First-principles data

the gas-phase ligand exchange IrCp(CO)2 + Al(CH3)3 → Ir(CH3)(CO)2 + Al(CH3)2Cp | r2SCAN-D4//ωB97X-D3(BJ) (remark: not checked against measurements; one step's saddle wasn't found in DFT) | TS enthalpy at 298 K relative to separated reactants (singlet pathway, step 1 of 2) 88.9 kJ mol⁻¹
gas-phase reaction C6H5NH2 + SiCl(OSiH3)3 → HCl + Si(OSiH3)3(NHC6H5), second reactant: a molecular model of a chloride; surface modeled: silica | r2SCAN-D4//ωB97X-D3(BJ) (remark: not checked against measurements) | TS enthalpy at 298 K relative to separated reactants (singlet pathway, step 1 of 2) 39.8 kJ mol⁻¹